Simulation summary

At the PBEsol on HSE06 geometries level, N on Si's site in beta-Si3N4 (P63/m) (charge -2, spin 1/2, about C1 symmetry, nucleus: Si with 4 N at 1.72 to 1.78 Å, 2.6 Å from the atom with the most spin) (remark: the isotropic part lacks core polarization) shows an isotropic ²⁹Si hyperfine coupling a of 2.30 MHz and an axial ²⁹Si hyperfine coupling b (A∥ = a + 2b) of -0.93 MHz.
According to HSE06 on r2SCAN geometries, an In atom (bonded to 6 O; 3.26 Å from the defect) at interstitial H (charge -1; as a hydroxyl; nearest metals Zn at 2.2 Å, In at 2.4 Å, In at 2.6 Å, Ga at 2.7 Å and Zn at 3.2 Å) in amorphous mixed oxide of indium, gallium and zinc in the atomic proportions 4:1:1 (remark: such values missed their lab check, which had only other elements; a learned potential made the glass; the structure isn't a minimum in HSE06; metals trap two of the electrons, and in HSE06 such forms are almost never as stable as charge +1; includes a lasting rearrangement of the glass) has a quadrupole coupling C_Q of ¹¹⁵In of 104 MHz.